HSE06 hybrid DFT predicts that rhombohedral Pt3MoSb12 (space group R-3) has a calculated band-gap energy of 0.00 eV. r2SCAN+rVV10 predicts that the orthorhombic NaBr2Cl(1 1 0) surface (space group Pnma) has a specific surface energy of 0.18 J m⁻². HSE06 hybrid DFT predicts that dmitryivanovite (Al2CaO4) has a HSE06 maximum zone-center phonon frequency without the non-analytical term correction of 896 cm-1, an absolute Raman efficiency of the dominant line above 50 cm⁻¹ at the HSE06 level of 26.4 10⁻⁹ per cm and steradian, a HSE06 Raman efficiency summed over all non-longitudinal modes above 50 cm⁻¹ of 71.9 10⁻⁹ per cm and steradian, a fraction of the total integrated Raman intensity in the strongest peak (HSE06) of 37 % and a position of the strongest Raman peak (HSE06) of 520 cm-1. HSE06 hybrid DFT gives tetragonal ScHS (space group P42mc) a calculated smallest direct band-gap energy E_g,dir of 2.49 eV. r2SCAN+rVV10 gives Ca3Bi2Sc3Se4 (space group P-3m1) a ΔE_f of -1.74 eV/atom. r2SCAN meta-GGA predicts that InCl (space group Fm-3m) has a net spin moment of 0.00 μB/atom. GGA-PBEsol predicts that orthorhombic NiWB (space group Cmcm) has a crystal density of 13.59 g/cm3, a ΔE vs. competing phases of 99 meV/atom and a DOS(E_F) of 0.51 per eV per atom. Boltzmann equation in r2SCAN, with In's mass set to 63.5 gives CuInCr4S8 (space group F-43m) (temperature: 300, mass of: In, mass: 63.5) (remark: without scattering by spins) a r2SCAN lattice thermal conductivity κ_lat in the b direction at 300 K from the Boltzmann transport equation with one element's mass altered of 12.57 W m-1 K-1 and a κ_L along c at 300 K (r2SCAN BTE, mass of one atomic species changed) of 12.57 W m-1 K-1. Boltzmann equation in r2SCAN predicts that orthorhombic LaBO3 (space group Pnma) (temperature: 300) has an orientation-averaged phonon thermal conductivity at 300 K from r²SCAN Boltzmann transport calculations of 4.18 W m-1 K-1, a smallest principal value of the lattice thermal conductivity tensor at 300 K calculated with the r²SCAN functional of 4.00 W m-1 K-1, a κ_L anisotropy (max/min) at 300 K from the r²SCAN phonon BTE of 1.08, an average phonon broadening relative to mode frequency at 300 K from the BTE with the r2SCAN functional of 2.20 % and a fractional contribution of intermode tunnelling to κ_ph at T = 300 K from the phonon Boltzmann equation in r2SCAN of 7.00 %. r2SCAN+U predicts that rhombohedral NiMnC2O6 (space group R-3) has a net spin moment of 0.30 μB/atom. r2SCAN+U predicts that 3R-GaCuO2 has an elastic shear modulus of 63 GPa and a Young's modulus of elasticity of 168 GPa. r2SCAN+rVV10 gives the (110) surface of Cs2AgTaTe4 (space group C2) a specific surface energy of 0.20 J m⁻². HSE06, with r2SCAN's spin-orbit correction predicts that chalcopyrite ZnGeAs2 (space group I-42d) (wavelength: 850, thickness: 800, diameter: 10, bias: 2.8, gap: HSE06, bands: hse06) has a calculated photodiode band gap of 1.05 eV. r2SCAN+rVV10 predicts that trigonal InZnNS (space group P3m1) (temperature: 300, grain: 20) has a max. principal κ_L (300 K, BTE, r2SCAN) of 45.99 W m-1 K-1, a r2SCAN-BTE orientationally averaged lattice thermal conductivity at 300 K in the isotopically pure limit of 43.10 W m-1 K-1, a proportion of heat-carrying phonon scattering due to four-phonon interactions in an r2SCAN BTE calculation at 300 K of 13.4 %, a mean free path above which phonons carry half of the heat at 300 K (Boltzmann transport, r²SCAN) of 262.0 nm, an aa component of the lattice thermal conductivity tensor at 300 K (BTE with r2SCAN force constants) of 45.99 W m-1 K-1 and a lattice contribution to the thermal conductivity along b at 300 K (Boltzmann transport, r2SCAN meta-GGA) of 45.99 W m-1 K-1. r2SCAN meta-GGA gives the orthorhombic IrSiP(0 1 0) surface (space group Pmn21) an E_vac − E_F of 5.46 eV. r2SCAN meta-GGA gives cubic LaSr3O4 (space group Pm-3m) a B_0 of 105 GPa.